Relaxed structures from a DFT study of Co on Ga's site at the perfect basal screw dislocation in GaN (P63mc)

They can include metastable forms and reference structures, such as a clean host or a free molecule. Learned potentials proposed many of the starting structures, and made any amorphous part.

The defect in the dipole's cell (CoGa287N288, net moment 4 μB), relaxed in r2SCAN:
576
Lattice="16.6421 -15.5336 1.5917 16.5744 15.5336 -1.592 0 0 12.7345" pbc="T T T"
N 23.268 7.443 -0.681
Ga 10.365 8.083 -0.628
N 12.206 7.45 -0.476
Ga 21.432 8.092 -0.513
N 21.435 10.045 -0.493
Ga 12.208 10.671 -0.491
N 21.43 4.877 -0.4
Ga 12.22 5.499 -0.417
N 17.738 7.458 -0.406
Ga 15.898 8.091 -0.399
N 15.9 10.041 -0.403
Ga 17.738 10.681 -0.397
N 15.905 4.865 -0.312
Ga 17.741 5.508 -0.322
N 17.733 12.631 -0.324
Ga 15.894 13.267 -0.301
N 12.204 2.262 -0.183
Ga 21.403 2.927 -0.238
N 17.726 2.274 -0.133
Ga 15.893 2.915 -0.144
N 15.929 -0.318 0.138
Ga 17.758 0.328 0.114
N 21.451 -0.318 0.205
Ga 12.24 0.317 0.182
N 3.858 2.275 0.207
Ga 29.718 2.911 0.181
N 17.769 -2.903 0.324
Ga 15.93 -2.268 0.3
Ga 23.261 0.351 0.283
N 12.245 -2.919 0.391
Ga 21.464 -2.269 0.418
N 10.43 -0.325 0.379
N 25.985 2.287 0.378
Ga 10.413 -2.269 0.534
N 23.301 -2.89 0.625
Ga 7.609 2.903 0.561
N 7.613 4.853 0.61
Ga 26.046 5.494 0.641
N 10.404 -5.501 0.656
Ga 23.31 -4.846 0.653
N 27.012 -5.498 0.936
Ga 6.7 -4.848 0.94
N 9.43 7.443 0.949
Ga 24.2 8.088 0.89
N 6.69 -2.893 0.966
Ga 27.017 -2.258 1.049
N 24.215 4.856 0.997
Ga 9.443 5.49 0.964
Ga 24.199 2.907 1.069
N 20.5 7.462 1.094
Ga 13.134 8.087 1.123
N 13.137 10.036 1.106
Ga 20.504 10.68 1.114
N 28.849 -2.913 1.198
Ga 4.854 -2.27 1.175
N 27.028 -0.305 1.192
N 9.392 2.248 1.244
N 13.147 4.859 1.199
Ga 20.501 5.514 1.192
N 14.975 7.453 1.193
Ga 18.661 8.096 1.179
N 18.663 10.046 1.186
Ga 14.975 10.676 1.19
Ga 6.644 0.35 1.318
N 18.664 4.872 1.277
Ga 14.982 5.503 1.266
N 14.973 12.626 1.275
Ga 18.658 13.268 1.276
N 4.837 -0.319 1.389
Ga 28.845 0.322 1.403
N 20.47 2.275 1.393
Ga 13.136 2.912 1.399
Ga 18.646 2.922 1.437
N 32.533 -0.316 1.45
Ga 1.145 0.329 1.478
N 14.969 2.27 1.463
N 14.986 -13.262 1.717
Ga 18.677 -12.612 1.749
N 18.687 -0.316 1.731
Ga 15.001 0.321 1.712
Ga 20.512 0.339 1.748
N 13.176 -0.324 1.789
N 28.808 2.265 1.776
Ga 4.793 2.926 1.838
N 18.697 -10.661 1.911
Ga 15.012 -10.033 1.919
N 15.009 -2.91 1.908
Ga 18.693 -2.266 1.908
N 13.178 -10.678 1.99
Ga 20.534 -10.021 1.997
N 15.007 -8.082 1.993
Ga 18.694 -7.439 2.008
N 18.698 -5.488 1.999
Ga 15.008 -4.859 1.994
N 20.531 -2.901 2.01
Ga 13.17 -2.273 1.956
N 24.291 -0.308 2.022
Ga 9.445 0.319 1.961
N 6.589 2.242 2.024
Ga 26.989 2.923 1.957
N 20.534 -8.072 2.094
Ga 13.166 -7.449 2.061
N 13.171 -5.5 2.076
Ga 20.539 -4.854 2.071
N 9.461 -8.086 2.242
N 9.463 -2.907 2.167
Ga 24.248 -2.253 2.229
N 26.996 4.86 2.193
Ga 6.663 5.489 2.191
Ga 24.236 -7.447 2.3
N 24.243 -5.491 2.267
Ga 9.472 -4.858 2.261
N 7.633 -5.491 2.511
Ga 26.081 -4.853 2.513
Ga 7.64 -2.256 2.547
N 23.266 7.447 2.504
N 26.072 -2.9 2.601
N 10.389 4.85 2.596
Ga 23.268 5.494 2.597
Ga 10.365 8.083 2.554
N 12.206 7.45 2.707
Ga 21.43 8.094 2.672
N 21.435 10.046 2.69
Ga 12.21 10.669 2.693
N 3.921 -2.901 2.766
Ga 29.777 -2.271 2.816
N 7.687 -0.312 2.757
Ga 26.05 0.33 2.804
N 23.192 2.245 2.773
Ga 10.378 2.907 2.833
N 21.427 4.878 2.784
Ga 12.22 5.5 2.766
N 17.738 7.458 2.778
Ga 15.898 8.091 2.785
N 15.9 10.041 2.78
Ga 17.738 10.681 2.786
Ga 21.398 2.928 2.948
N 15.905 4.865 2.871
Ga 17.741 5.509 2.863
N 17.734 12.631 2.86
Ga 15.895 13.266 2.882
N 2.076 -0.315 3.044
N 29.78 -0.322 2.979
Ga 3.9 0.34 3.03
N 12.205 2.262 3.001
Ga 15.893 2.915 3.04
Ga 31.606 0.322 3.06
N 17.725 2.275 3.052
N 17.751 -13.258 3.317
Ga 15.918 -12.618 3.324
N 15.929 -0.318 3.322
Ga 17.757 0.328 3.298
N 21.445 -0.32 3.39
Ga 12.241 0.317 3.365
N 3.858 2.275 3.389
Ga 29.744 2.914 3.374
N 15.936 -10.669 3.497
Ga 17.772 -10.025 3.508
N 17.769 -2.903 3.508
Ga 15.93 -2.268 3.483
Ga 23.252 0.349 3.466
N 25.997 2.253 3.541
N 21.463 -10.657 3.591
Ga 12.253 -10.031 3.604
N 17.771 -8.075 3.592
Ga 15.93 -7.443 3.584
N 15.934 -5.493 3.587
Ga 17.772 -4.854 3.582
N 12.246 -2.918 3.575
Ga 21.462 -2.271 3.602
N 10.43 -0.324 3.562
N 12.24 -8.082 3.662
Ga 21.465 -7.442 3.7
N 21.47 -5.489 3.679
Ga 12.244 -4.866 3.674
Ga 10.413 -2.269 3.718
Ga 7.609 2.903 3.744
Ga 10.398 -7.449 3.818
N 10.404 -5.497 3.841
Ga 23.309 -4.848 3.836
N 23.299 -2.893 3.809
N 7.613 4.853 3.793
Ga 26.05 5.495 3.823
N 23.302 -8.09 3.87
N 27.012 -5.498 4.118
Ga 6.7 -4.847 4.125
N 6.69 -2.892 4.15
Ga 9.443 5.489 4.147
N 9.431 7.442 4.132
Ga 24.201 8.088 4.074
Ga 27.021 -2.266 4.236
Ga 24.218 2.906 4.233
N 24.22 4.855 4.176
N 20.5 7.462 4.279
Ga 13.135 8.086 4.307
N 13.138 10.034 4.29
Ga 20.504 10.681 4.298
N 28.853 -2.917 4.381
Ga 4.853 -2.27 4.358
N 27.036 -0.322 4.383
N 9.392 2.248 4.427
N 13.148 4.859 4.382
Ga 14.983 5.502 4.45
Ga 20.5 5.514 4.377
N 14.975 7.453 4.376
Ga 18.661 8.096 4.363
N 18.663 10.046 4.37
Ga 14.975 10.675 4.373
Ga 6.644 0.35 4.501
N 18.664 4.872 4.461
N 14.975 12.624 4.458
Ga 18.658 13.268 4.46
N 4.837 -0.319 4.573
N 32.535 -0.318 4.634
Ga 28.847 0.319 4.588
N 14.97 2.27 4.647
N 20.469 2.275 4.579
Ga 13.136 2.912 4.583
Ga 18.646 2.922 4.622
Ga 1.147 0.329 4.662
N 15.001 -13.263 4.904
Ga 18.677 -12.612 4.932
N 18.685 -0.316 4.916
Ga 15.001 0.321 4.896
Ga 20.509 0.338 4.933
N 13.176 -0.323 4.973
N 28.813 2.263 4.956
Ga 4.793 2.926 5.022
N 18.697 -10.661 5.094
Ga 15.015 -10.03 5.104
N 15.009 -2.909 5.091
Ga 13.171 -2.272 5.14
Ga 18.692 -2.267 5.092
Ga 9.445 0.319 5.145
Ga 26.988 2.91 5.13
N 13.181 -10.673 5.172
Ga 20.534 -10.021 5.181
N 15.009 -8.08 5.177
Ga 13.168 -7.446 5.246
Ga 18.694 -7.439 5.191
N 18.697 -5.488 5.183
Ga 15.009 -4.859 5.178
N 20.53 -2.902 5.194
N 24.293 -0.312 5.201
N 6.589 2.243 5.207
N 20.534 -8.072 5.277
N 13.172 -5.498 5.261
Ga 20.538 -4.855 5.255
N 9.463 -8.087 5.424
N 24.242 -5.494 5.45
Ga 9.472 -4.856 5.445
N 9.463 -2.905 5.351
Ga 24.248 -2.257 5.411
N 26.997 4.853 5.371
Ga 6.663 5.489 5.375
Ga 24.235 -7.449 5.483
N 7.633 -5.491 5.695
Ga 26.08 -4.858 5.697
Ga 7.64 -2.256 5.731
N 23.268 7.445 5.687
Ga 10.365 8.082 5.738
N 26.071 -2.908 5.785
N 10.388 4.85 5.78
Ga 23.272 5.491 5.778
N 7.687 -0.312 5.941
Ga 12.22 5.499 5.95
N 12.206 7.449 5.891
Ga 21.431 8.093 5.855
N 21.435 10.046 5.874
Ga 12.211 10.666 5.876
N 3.921 -2.901 5.95
Ga 29.779 -2.273 6
Ga 26.054 0.32 5.986
N 23.201 2.242 5.952
Ga 10.378 2.907 6.017
N 21.43 4.877 5.967
Ga 17.741 5.508 6.047
N 17.738 7.458 5.962
Ga 15.898 8.091 5.969
N 15.9 10.04 5.964
Ga 17.739 10.68 5.97
N 17.735 12.631 6.044
Ga 21.406 2.926 6.13
N 15.906 4.864 6.055
Ga 15.896 13.266 6.066
N 2.076 -0.315 6.228
N 29.784 -0.324 6.163
Ga 3.901 0.339 6.214
Ga 31.608 0.322 6.244
N 12.204 2.262 6.185
N 17.727 2.275 6.237
Ga 15.894 2.915 6.225
N 17.757 -13.259 6.502
Ga 15.926 -12.618 6.51
N 15.929 -0.318 6.506
Ga 12.241 0.317 6.549
Ga 17.758 0.328 6.483
N 21.446 -0.32 6.572
Ga 23.254 0.347 6.645
N 3.86 2.275 6.574
Ga 29.747 2.913 6.556
N 15.938 -10.669 6.682
Ga 17.773 -10.025 6.692
N 17.769 -2.903 6.692
Ga 15.93 -2.268 6.668
N 10.43 -0.324 6.746
N 26.005 2.246 6.715
N 21.463 -10.657 6.774
Ga 12.254 -10.033 6.788
N 12.24 -8.083 6.845
N 17.771 -8.075 6.776
Ga 15.931 -7.442 6.768
N 15.934 -5.492 6.771
Ga 17.773 -4.853 6.766
N 12.246 -2.918 6.758
Ga 21.462 -2.272 6.785
Ga 21.465 -7.443 6.884
N 21.469 -5.49 6.863
Ga 12.244 -4.865 6.858
Ga 10.413 -2.269 6.902
Ga 7.609 2.903 6.928
Ga 10.399 -7.449 7.001
N 10.404 -5.498 7.024
Ga 23.308 -4.851 7.02
N 23.298 -2.896 6.992
N 7.612 4.853 6.977
Ga 26.053 5.491 7.005
N 23.302 -8.09 7.054
N 27.012 -5.501 7.302
Ga 6.7 -4.847 7.309
N 6.69 -2.892 7.333
Ga 9.443 5.489 7.331
N 9.43 7.442 7.316
Ga 24.202 8.086 7.257
Ga 27.022 -2.274 7.417
Ga 24.228 2.902 7.412
N 24.223 4.852 7.358
Ga 4.853 -2.27 7.542
N 20.501 7.461 7.462
Ga 13.135 8.085 7.49
Ga 18.662 8.095 7.547
N 13.138 10.033 7.474
Ga 20.504 10.68 7.482
N 28.855 -2.921 7.564
N 27.04 -0.331 7.564
N 9.392 2.248 7.611
N 13.147 4.859 7.566
N 18.667 4.871 7.645
Ga 14.983 5.502 7.633
Ga 20.503 5.512 7.56
N 14.975 7.452 7.56
N 18.664 10.045 7.554
Ga 14.976 10.674 7.557
N 14.975 12.623 7.642
Ga 18.658 13.268 7.644
Ga 6.644 0.35 7.685
N 4.837 -0.319 7.757
N 32.536 -0.318 7.818
Ga 1.148 0.328 7.846
Ga 28.85 0.314 7.77
N 14.969 2.27 7.831
N 20.479 2.275 7.765
Ga 13.136 2.911 7.767
Ga 18.652 2.921 7.807
N 15.004 -13.264 8.087
Ga 18.679 -12.612 8.117
N 18.688 -0.315 8.1
Ga 15.001 0.321 8.08
Ga 20.513 0.338 8.117
N 28.818 2.258 8.135
N 13.176 -0.324 8.157
Ga 4.793 2.926 8.206
N 18.697 -10.661 8.278
Ga 15.015 -10.03 8.288
N 15.009 -2.909 8.275
Ga 13.17 -2.273 8.324
Ga 18.693 -2.266 8.276
Ga 9.445 0.319 8.329
Ga 26.998 2.907 8.309
N 13.181 -10.674 8.355
Ga 20.534 -10.021 8.365
N 15.009 -8.08 8.36
Ga 13.168 -7.447 8.43
Ga 18.695 -7.438 8.375
N 13.172 -5.499 8.445
N 18.698 -5.488 8.367
Ga 15.009 -4.859 8.362
Ga 20.539 -4.854 8.439
N 20.531 -2.901 8.379
N 24.29 -0.318 8.381
N 6.589 2.242 8.392
N 20.534 -8.072 8.462
N 9.463 -2.907 8.535
N 9.464 -8.091 8.606
N 24.241 -5.494 8.634
Ga 9.472 -4.857 8.629
Ga 24.247 -2.261 8.593
N 26.997 4.848 8.554
Ga 6.663 5.489 8.559
Ga 24.235 -7.449 8.667
N 7.634 -5.493 8.878
Ga 26.08 -4.86 8.881
Ga 7.64 -2.256 8.915
N 23.269 7.442 8.87
Ga 10.365 8.082 8.922
N 26.071 -2.91 8.968
N 10.388 4.85 8.964
Ga 23.276 5.487 8.961
Ga 21.433 8.091 9.039
N 3.921 -2.901 9.134
N 7.687 -0.312 9.125
N 23.223 2.247 9.146
Ga 12.22 5.499 9.134
N 12.206 7.45 9.075
N 17.738 7.458 9.145
N 15.9 10.04 9.148
N 21.436 10.044 9.058
Ga 12.211 10.665 9.06
Ga 29.779 -2.276 9.183
Ga 26.053 0.303 9.157
Ga 10.378 2.907 9.201
N 15.906 4.864 9.239
N 21.433 4.876 9.151
Ga 17.742 5.508 9.23
Ga 15.898 8.091 9.152
Ga 17.738 10.68 9.154
N 17.734 12.631 9.227
N 29.785 -0.328 9.345
Ga 21.416 2.926 9.317
Ga 15.895 13.266 9.25
N 2.076 -0.316 9.412
Ga 3.9 0.339 9.398
Ga 31.607 0.322 9.427
N 12.204 2.262 9.368
N 17.727 2.274 9.419
Ga 15.894 2.915 9.407
N 17.757 -13.259 9.686
Ga 15.926 -12.618 9.694
N 15.93 -0.318 9.689
Ga 12.24 0.317 9.733
Ga 17.758 0.328 9.666
Ga 29.74 2.911 9.741
N 21.452 -0.317 9.756
Ga 23.261 0.351 9.829
N 3.859 2.275 9.758
N 15.937 -10.669 9.866
Ga 17.773 -10.025 9.876
Ga 17.772 -4.853 9.95
N 12.245 -2.919 9.942
N 17.769 -2.903 9.876
Ga 15.93 -2.268 9.851
N 10.43 -0.325 9.93
N 26.027 2.214 9.882
N 21.463 -10.657 9.958
Ga 12.253 -10.035 9.973
N 12.24 -8.085 10.029
N 17.771 -8.075 9.96
Ga 15.931 -7.443 9.952
N 15.934 -5.493 9.955
N 21.47 -5.488 10.047
Ga 12.243 -4.867 10.042
Ga 21.464 -2.269 9.97
Ga 21.465 -7.442 10.068
Ga 10.413 -2.269 10.085
Ga 7.609 2.903 10.112
N 23.302 -8.09 10.238
Ga 10.398 -7.454 10.185
N 10.404 -5.501 10.208
Ga 23.309 -4.848 10.205
N 23.301 -2.891 10.179
N 7.613 4.853 10.161
Ga 26.055 5.475 10.197
Ga 24.204 8.083 10.44
N 27.012 -5.5 10.487
Ga 6.701 -4.849 10.492
N 6.69 -2.893 10.517
N 24.222 4.85 10.544
Ga 9.443 5.49 10.515
N 9.431 7.443 10.501
Ga 27.022 -2.278 10.601
Ga 24.238 2.903 10.623
N 20.501 7.461 10.645
N 28.855 -2.922 10.748
Ga 4.854 -2.271 10.726
N 27.042 -0.338 10.742
N 13.147 4.859 10.75
Ga 20.503 5.512 10.743
N 14.975 7.453 10.744
Ga 13.134 8.086 10.675
Ga 18.661 8.095 10.73
N 13.137 10.035 10.659
N 18.664 10.045 10.737
Ga 14.975 10.675 10.741
Ga 20.504 10.68 10.665
N 9.392 2.248 10.795
N 18.666 4.872 10.828
Ga 14.982 5.502 10.817
N 14.973 12.624 10.826
Ga 18.658 13.268 10.827
N 4.837 -0.319 10.941
Ga 28.848 0.314 10.949
Ga 6.644 0.35 10.869
N 20.474 2.275 10.943
N 32.534 -0.318 11.003
Ga 1.146 0.328 11.03
N 14.969 2.27 11.014
Ga 13.136 2.912 10.95
Ga 18.649 2.921 10.988
N 15.002 -13.264 11.269
Ga 18.677 -12.612 11.302
N 13.176 -0.324 11.34
N 18.689 -0.315 11.283
Ga 15.001 0.321 11.263
Ga 20.514 0.339 11.3
N 28.797 2.251 11.302
Ga 4.793 2.926 11.39
N 13.178 -10.676 11.541
N 18.697 -10.661 11.462
Ga 15.012 -10.032 11.472
Ga 20.534 -10.021 11.549
N 15.008 -8.081 11.544
Ga 15.008 -4.86 11.546
N 15.008 -2.91 11.459
Ga 13.17 -2.273 11.507
Ga 18.693 -2.266 11.459
Ga 9.445 0.319 11.512
Co 26.944 2.876 11.509
N 20.534 -8.072 11.645
Ga 13.166 -7.451 11.615
Ga 18.694 -7.438 11.559
N 13.171 -5.501 11.629
N 18.698 -5.488 11.55
Ga 20.539 -4.853 11.622
N 20.532 -2.901 11.562
N 24.301 -0.302 11.568
N 6.589 2.242 11.575
N 9.463 -2.907 11.719
Ga 6.663 5.49 11.743
N 9.465 -8.098 11.79
N 24.242 -5.493 11.818
Ga 9.472 -4.858 11.812
Ga 24.252 -2.252 11.779
N 26.983 4.846 11.757
Ga 24.236 -7.448 11.851
N 7.634 -5.495 12.062
Ga 26.08 -4.857 12.066
Ga 7.64 -2.256 12.098
N 10.388 4.85 12.147
Ga 23.272 5.49 12.145
N 26.072 -2.906 12.154
N 3.921 -2.901 12.317
N 7.687 -0.312 12.308
Ga 26.068 0.336 12.328
N 23.201 2.245 12.323
Ga 29.777 -2.273 12.367
Ga 10.378 2.907 12.384
N 29.779 -0.324 12.532
N 2.076 -0.315 12.596
Ga 3.9 0.339 12.581
Ga 31.603 0.323 12.61
N 17.753 -13.259 12.871
Ga 15.92 -12.619 12.878
N 15.937 -10.67 13.049
N 21.463 -10.657 13.142
Ga 17.772 -10.026 13.059
N 17.771 -8.076 13.144
Ga 15.93 -7.443 13.136
N 15.934 -5.493 13.139
Ga 17.772 -4.854 13.133
Ga 12.241 -10.048 13.16
N 12.237 -8.09 13.213
N 21.471 -5.488 13.23
Ga 12.243 -4.867 13.225
Ga 21.465 -7.441 13.252
N 23.302 -8.09 13.422
Ga 10.397 -7.455 13.367
